Simulation summary

- C$_5$H$_{10}$Cl$_2$CuN$_4$ [P$\bar{1}$]: r2SCAN+rVV10 shifted to the HSE06 gap threshold energy for direct absorption of 1 per micrometer 3.93 eV, calculated onset–gap separation (E$_{onset}$ − E$_{gap}$) 0.80 eV, threshold energy for direct absorption of 10 per micrometer 4.19 eV, direct absorption coefficient at 589 nm 0.00 per μm, η$_{max}$ of an ideal 0.5 μm thick solar cell (direct transitions only) 0.5 %
- C$_{14}$H$_{11}$NO [P2$_1$]: r2SCAN+rVV10 shifted to the HSE06 gap threshold energy for direct absorption of 1 per micrometer 3.67 eV, calculated onset–gap separation (E$_{onset}$ − E$_{gap}$) 0.03 eV, threshold energy for direct absorption of 10 per micrometer 3.96 eV, direct absorption coefficient at 589 nm 0.00 per μm, η$_{max}$ of an ideal 0.5 μm thick solar cell (direct transitions only) 0.6 %
- cadmium chloride (CdCl$_2$) [P$\bar{3}$m1]: r2SCAN+rVV10 shifted to the HSE06 gap threshold energy for direct absorption of 1 per micrometer 5.17 eV, calculated onset–gap separation (E$_{onset}$ − E$_{gap}$) 0.17 eV, threshold energy for direct absorption of 10 per micrometer 5.88 eV, direct absorption coefficient at 589 nm 0.00 per μm, η$_{max}$ of an ideal 0.5 μm thick solar cell (direct transitions only) 0.0 %
- thallium molybdate (Tl$_2$MoO$_4$) [C2]: r2SCAN shifted to the HSE06 gap threshold energy for direct absorption of 1 per micrometer 4.30 eV, calculated onset–gap separation (E$_{onset}$ − E$_{gap}$) 0.17 eV, threshold energy for direct absorption of 10 per micrometer 4.35 eV, direct absorption coefficient at 589 nm 0.00 per μm, η$_{max}$ of an ideal 0.5 μm thick solar cell (direct transitions only) 0.0 %